First-principles data

When the (010) face of lead sulfite (PbSO3) (P21/m) (8.1 Å film) is calculated with LDA, the ionization energy is 5.90 eV. We ran PBE on Co2CrSi (Fm-3m) and found that its volume is 11.2 Å³/atom. When RuPt3Ni2 (C2/m) is calculated with SevenNet-0 (machine-learned potential), the shear modulus (Hill average) is 56.60 GPa, the Young's modulus (Hill average) is 158.0 GPa, the highest zone-centre vibration of the computed cell is 214.7 cm⁻¹, the Poisson's ratio (Hill average) is 0.396, the longitudinal speed of sound in a polycrystal is 4.516 km/s and the transverse speed of sound in a polycrystal is 1.875 km/s. When the point defect Cl(Se) (site 1 of 2) in Ti3Se2Te4 (P3m1) (1 in 8) is calculated with PBE+D3(BJ), the substitution energy is -0.47 eV. When Si2CGe (P3m1) is calculated with LDA, the lattice constant a is 3.421 Å, the lattice constant c is 11.72 Å, the density is 3.936 g/cm³, the mean distance to the nearest neighbour is 2.047 Å and the shortest distance between two atoms is 1.888 Å. We ran LDA on a film with its surfaces parallel to the (100) planes of sodium hydrosulfide (NaHS) (about 11 Å thick (on the ordered crystal's own axes), with Li for the outermost Na) and found that its ionization energy is 5.91 eV. We ran PET-OMAD-S (machine-learned potential) on PtPdTe4 (P21/c) and found that its volume is 23.8 Å³/atom. When the neutral point defect S(P) in nickel phosphorus trisulfide (NiPS3) (C2/m) (30-atom cell, from the pure elements) is calculated with PET-OMat-S+D3(BJ) (machine-learned potential), the defect formation energy is 1.75 eV. When the rock salt lead selenide (001) surface (Fm-3m) (12.4 Å film) is calculated with optB88-vdW, the ionization energy is 4.73 eV. We ran PBEsol on IrPt4 (I4/m) and found that its density of states within about 0.4 eV of the Fermi level is 1.463 states/eV per atom. We ran LDA on the CoNiAl2 (110) surface (P4/mmm) (4.0 Å film) and found that its work function is 4.83 eV. We ran r2SCAN on the neutral point defect Te(Cu) in Na2Cu2TeO6 (C2/m) (33-atom cell) (remark: doubtful: the moment doesn't fit the electron count, so bands are partly filled on this k-mesh) and found that its net spin moment of the cell is 0.569 μB and its largest spin moment on one atom is 0.591 μB. We ran r2SCAN on the neutral point defect Va(Ni) in NiAsP (Pca21) (24-atom cell, from the pure elements) (remark: doubtful: it includes the strain energy of another functional's geometry) and found that its defect formation energy is 4.02 eV. When CuAgAl2S4 (I-4) is calculated with rSCAN, the mean electron mass is 0.23 m_e. When magnesium metagermanate (MgGeO3) (Cm) is calculated with MACE-MPA-0 (machine-learned potential), the energy of formation is -2.09 eV/atom. In the lab, MgGeO3 (phase not stated) shows a formation enthalpy of -1208.3 kJ/mol (298 K). We ran WC on Ti3N2 (R-3c) and found that its density of states within about 0.2 eV of the Fermi level is 0.426 states/eV per atom.